First-principles data

Compound; Case; Theory; Remark; log10 r (r in s⁻¹ per free site) from the gas phase at 1 Torr, 150 °C; log10 r (r in s⁻¹ per free site) from the gas phase at 1 Torr, 250 °C; log10 r (r in s⁻¹ per free site) from the gas phase at 1 Torr, 350 °C
alpha-cristobalite SiO2 (101) surface bearing 4.9 F per square nanometre; ligand transfer F* + AlH(CH3)2 → H* + AlF(CH3)2, which hands H to a top Si atom (originally bonded to 3 O and 1 F), periodic surface cell, 1.63 nm² in area; transition-state theory on RPBE//r²SCAN+rVV10; "r2SCAN+rVV10 missed its lab check on barriers; a higher saddle may lie on the way"; -2.4; -1.8; -1.3